DFT results

Calculations on the (010) surface of CoCrAs2 (Pmn21) (10.7 Å film) with r2SCAN meta-GGA yield a net magnetic moment of 0.7 μB/atom. Calculations on V$_2$MnBr$_6$ (C2/m, No. 12) with r2SCAN+rVV10 (remark: not the ground state) yield a net magnetic moment of 1.2 μB/atom. Calculations on an IrCoPtAl(110) slab (P4mm, No. 99) (thickness t = 3.9 Å) with HSE06 hybrid DFT yield a net magnetic moment of 0.8 μB/atom. Calculations on the (110) surface of RbCrCl3 (C2/c) (12.0 Å film) with r2SCAN+rVV10 (remark: not the ground state) yield a net magnetic moment of 0.8 μB/atom. With r2SCAN meta-GGA, we obtain for Ba$_2$CuP$_2$O$_8$ (C2/m, No. 12) (remark: not the ground state) a net magnetic moment of 0.1 μB/atom. Calculations on a (100) film of ZrAu2 (about 7 Å thick, with Cu for the outermost Au) with HSE06 hybrid DFT yield a net magnetic moment of 0.2 μB/atom. With r2SCAN meta-GGA, we obtain for a film with its surfaces parallel to the (010) planes of Nb$_3$Mo$_2$Ru (≈14-Å-thick layer, film plane {110} in the underlying cubic frame, outermost Ru exchanged for Co) a net magnetic moment of 0.1 μB/atom. Calculations on a Fe$_8$Si(110) slab (I4/mmm, No. 139) (thickness t = 10.3 Å) with HSE06 hybrid DFT yield a net magnetic moment of 2.5 μB/atom. Calculations on the (101) surface of Fe8N (I4/mmm) (16.5 Å film) with r2SCAN meta-GGA yield a net magnetic moment of 2.4 μB/atom. Calculations on Fe$_{10}$CoPd (C2/m, No. 12) with DFT-LDA yield a net magnetic moment of 2.3 μB/atom. Calculations on a Co$_2$NiCu$_3$(11-20) slab (P3m1, No. 156) (thickness t = 7.4 Å) with HSE06 hybrid DFT yield a net magnetic moment of 0.8 μB/atom. Calculations on YTiO3 (R3c) with HSE06 hybrid DFT yield a net magnetic moment of 0.2 μB/atom. Measurements on YTiO3 (phase not stated) find a saturation moment per atom of 0.168 μB (single crystal, 4.2 K). Calculations on MnPt4Ni4 (I4/mmm) with r2SCAN+rVV10 yield a net magnetic moment of 0.9 μB/atom. With HSE06 hybrid DFT, we obtain for a CoNi$_3$Cu$_2$(110) slab (P4mm, No. 99) (thickness t = 3.5 Å) (remark: doubtful: the cells may be in different spin or electronic states, so their differences needn't come from the stated change) a net magnetic moment of 0.8 μB/atom. With DFT (PBEsol), we obtain for Fe$_7$InC$_2$ (Fm-3m, No. 225) a net magnetic moment of 1.1 μB/atom. With HSE06 hybrid DFT, we obtain for a Mn$_2$Rh$_6$B(111) slab (Fm-3m, No. 225) (thickness t = 17.9 Å) a net magnetic moment of 1.1 μB/atom. Calculations on the (100) surface of LiFeN (Pmn21) (4.3 Å film) with DFT (PBEsol) (remark: doubtful) yield a net magnetic moment of 0.4 μB/atom. With r2SCAN+rVV10, we obtain for a sheet of MnBr2 (P63mc) (2 layers) a net magnetic moment of 1.7 μB/atom. Calculations on DyPd2Pb (Fm-3m) with HSE06 hybrid DFT yield a net magnetic moment of 1.3 μB/atom. Calculations on a film with its surfaces parallel to the (010) planes of RuIrCo$_3$ (around 7 Å in thickness, indices relative to the ordered structure's axes, outermost Co exchanged for Rh) with DFT-LDA yield a net magnetic moment of 0.2 μB/atom. With optPBE-vdW, we obtain for AuCu3-type UPb3 (Pm-3m) (remark: not the ground state) a net magnetic moment of 0.7 μB/atom. With DFT (PBEsol), we obtain for a Nb$_2$MnSi$_2$(100) slab (P4/mbm, No. 127) (thickness t = 12.6 Å) (remark: not the ground state) a net magnetic moment of 0.4 μB/atom. Calculations on a Ti$_5$FeN$_6$(010) slab (C2/m, No. 12) (thickness t = 4.5 Å) with r2SCAN meta-GGA (remark: not the ground state) yield a net magnetic moment of 0.3 μB/atom. With r2SCAN meta-GGA, we obtain for CsMnInCl$_6$ (P312, No. 149) a net magnetic moment of 0.6 μB/atom. With HSE06 hybrid DFT, we obtain for the (001) surface of Cr2TeO6 (P42/mnm) (9.1 Å film) (remark: doubtful: the cell's symmetry or starting geometry may have kept it from a lower structure) a net magnetic moment of 0.4 μB/atom. With v2-sregTM, we obtain for a SmRu$_2$Ge$_2$(100) slab (I4/mmm, No. 139) (thickness t = 4.2 Å) a net magnetic moment of 1.2 μB/atom. Calculations on TiVCoAl (F-43m, No. 216) with r2SCAN meta-GGA yield a net magnetic moment of 0.8 μB/atom. Calculations on a Fe$_2$PtPdNi$_2$(110) slab (P4/mmm, No. 123) (thickness t = 7.4 Å) with r2SCAN+rVV10 yield a net magnetic moment of 1.4 μB/atom. With LAK, we obtain for VCrGe$_2$O$_8$ (Imm2, No. 44) a net magnetic moment of 0.2 μB/atom. With DFT-LDA, we obtain for a (0001) film of RuIr2Co2 (about 10 Å thick (on the ordered crystal's own axes), with Rh for the outermost Ir) a net magnetic moment of 0.7 μB/atom. With HSE06 hybrid DFT, we obtain for a MnFe$_3$PtPd(110) slab (Pmm2, No. 25) (thickness t = 6.4 Å) a net magnetic moment of 2.5 μB/atom. Calculations on Ta$_2$MnFe (P4/mmm, No. 123) with rVV10 yield a net magnetic moment of 0.2 μB/atom.